Computed values

Q: What does PBEsol give for a neutral germanium-on-tantalum antisite defect (Ge_Ta) in GeTaY (space group No. 139) (calculated in a cell of 30 atoms)?
A: The density of states within about 0.4 eV of the Fermi level is 0.818 states/eV per atom.

Q: What does vdW-DF3-opt1 give for Pb substituting for As (9-fold site) in YRu6As4 (space group P-6m2) (1 in 12)?
A: The density of states within about 0.4 eV of the Fermi level is 0.632 states/eV per atom.